DFT results

r2SCAN+rVV10 run on Rb₃BiCl₆ (P2₁/c, monoclinic) finished: band centre from the valence band top (filled shells, Cl 3p) = -1.35 eV
r2SCAN run on Co₂RuInC (P4/mmm, tetragonal) finished: volume = 12.1 Å³/atom
r2SCAN run on SrCaCr₂O₈ (I4̄m2, tetragonal) finished: gap slope with pressure = -8.0 meV/GPa, calculated gap slope with log volume = 0.56 eV, calculated least direct gap slope with log volume = 0.56 eV, hydrostatic bulk modulus = 70.4 GPa
r2SCAN run on Na₅TbMo₄O₁₆ (I4₁/a, tetragonal) finished: nearest neighbours (Mo–O) = 1.74 Å, nearest neighbours (Na–O) = 2.29 Å, nearest neighbours (Tb–O) = 2.37 Å
r2SCAN+rVV10 run on CmBr₂Cl (Pm, monoclinic) finished: sizes of spin moments (with spin-orbit coupling, Cm) = 6.62 μB
r2SCAN run on La₂Au₄Ga₃Bi (P4̄m2, tetragonal) finished: states at Fermi level with spin-orbit coupling = 0.45 per eV per atom
r2SCAN run on Au₂Zn₈Sn (C2/m, monoclinic) finished: interband ε2 (0.5 eV) = 181, interband ε2 (0.75 eV) = 104, interband ε2 (1 eV) = 63, interband ε2 (1.25 eV) = 41, interband ε2 (1.5 eV) = 30, interband ε2 (2 eV) = 14
r2SCAN+rVV10 shifted to the HSE06 gap run on CsCrP₂OS₆ (C2, monoclinic) finished: refractive index at 589 nm (at 29° from c) = 2.24, refractive index at 589 nm (along b) = 2.37, refractive index at 589 nm (at 22° from a) = 2.74
r2SCAN run on Y3Ru2Au (P4/mmm) finished: calculated band gap with spin-orbit coupling = 0.00 eV
r2SCAN run on Sr₂InN₂ (Cmce, orthorhombic) finished: mean Bader basin volume (Sr) = 18.4 Å³, mean Bader basin volume (In) = 26.2 Å³, mean Bader basin volume (N) = 19.5 Å³
r2SCAN run on Zr2SeS2 (C2/c) finished: mean Bader charge (Zr) = 1.90 e, mean Bader charge (Se) = -1.17 e, mean Bader charge (S) = -1.32 e
r2SCAN run on BaPt₂Cd₄ (P4₂/mnm, tetragonal) finished: nearest neighbours (Pt–Cd) = 2.80 Å, nearest neighbours (Ba–Pt) = 3.33 Å